First-principles data

At the HSE06 on r2SCAN geometries level, an O atom (bonded to 3 In and 1 Zn; 2.82 Å from the defect) at an O vacancy holding two H (charge +2; as one H on metal and a hydroxyl; the missing O was bonded to 2 In and 2 Zn; nearest metals In at 2.0 Å, Zn at 2.2 Å, In at 2.4 Å, Zn at 2.7 Å and Zn at 3.1 Å) in amorphous In-Ga-Zn oxide (In:Ga:Zn = 3:1:1) (remark: such values missed their lab check; a learned potential made the glass) shows an oxygen-17 quadrupolar coupling C_Q of 2.64 MHz.
According to PBEsol ΔSCF on HSE06 geometries, an Al atom (bonded to 4 O at 1.85 to 1.92 Å; 2.0 Å from the defect's centre; 4.6 Å into the amorphous Al2O3 from the interface) at an O vacancy (charge 0; 4.5 Å into the amorphous Al2O3 from the interface) in a stack of Al$_2$O$_3$/In$_{0.5}$Ga$_{0.5}$As(001) stack (cation-terminated substrate) (remark: atoms' shifts narrowly missed their lab check; one small model of the interface; the alloy is an ordered stand-in; the frozen core made Al's shifts 12% off in test molecules) has an Al 2p chemical shift from the average binding energy in the bulk-like region of the amorphous Al$_2$O$_3$ in the absence of the defect of -0.21 eV, an initial-state contribution to the Al 2p core-level shift relative to the mean line position inside defect-free amorphous Al$_2$O$_3$ of 0.52 eV and an Al 2p CLS, screening part (ref. mean line inside defect-free a-Al$_2$O$_3$) of -0.73 eV.